Simulation summary

## RbDy2CuSe4 (Cmcm)
HSE06 results
remark: 4f levels left out
computed band gap: 1.7 eV

## G-phase Zr6Co16Ge7
r²SCAN results
computed band gap: 0.0 eV

## Tc2Si (I4/mmm)
r²SCAN results
computed band gap: 0.0 eV

## KBr (Pm-3m)
HSE06 results
computed band gap: 5.2 eV
lab value: KBr (rock-salt, Fm-3m): band gap 7.5 eV (approximate)

## Nd2GaTe (Cmcm)
HSE06 results
remark: 4f levels left out
computed band gap: 0.0 eV

## NaGaTe2 (R-3m)
r2SCAN+rVV10 results
computed band gap: 0.0 eV

## Cr8O21 (P-1)
HSE06 results
computed band gap: 2.8 eV

## MnB4 (Pnnm)
r²SCAN results
computed band gap: 0.0 eV